An O atom (bonded to 4 Zn; 2.87 Å from the defect) at an O vacancy (charge 0; the missing O was bonded to 4 Zn; nearest metals Zn at 1.5 Å, Zn at 1.7 Å, Zn at 2.0 Å, Zn at 2.1 Å and Zn at 2.8 Å) in amorphous GaZnO_x (Ga/Zn = 1/5) was studied in HSE06 on r2SCAN geometries (remark: such values missed their lab check; a learned potential made the glass), where its electric quadrupole coupling constant C_Q of the O-17 nucleus equals 1.78 MHz.
An O atom (bonded to 1 In, 1 Ga and 1 Zn at 1.90 to 2.08 Å) in amorphous multicomponent oxide with In, Ga and Zn cations in a mole ratio of 2:1:2 (defect-free quenched configuration #1) was studied in HSE06 on r2SCAN geometries (remark: such values missed their lab check; a learned potential made the glass), where its electric quadrupole coupling constant C_Q of the O-17 nucleus equals 3.29 MHz.
Within HSE06 on r2SCAN geometries, an O atom (bonded to 2 In and 2 Zn; 2.98 Å from the defect) at interstitial H (charge -1; as H on metal; nearest metals Zn at 1.7 Å, Zn at 1.9 Å, Zn at 2.1 Å, Ga at 2.7 Å and Zn at 2.7 Å) in a-InGaZnO4 at a low density of 5.53 g/cm³ (remark: such values missed their lab check; a learned potential made the glass; usually not the lowest form at this charge) is found to have an electric quadrupole coupling constant C_Q of the O-17 nucleus of 3.84 MHz.
Within r²SCAN, an O atom (bonded to 1 In and 3 Zn at 1.96 to 2.34 Å) in amorphous InZnO_x (In/Zn = 1/3) (defect-free quenched configuration #4) (remark: such values missed their lab check; a learned potential made the glass) is found to have an electric quadrupole coupling constant C_Q of the O-17 nucleus of 3.06 MHz and an electric field gradient asymmetry parameter of 0.60.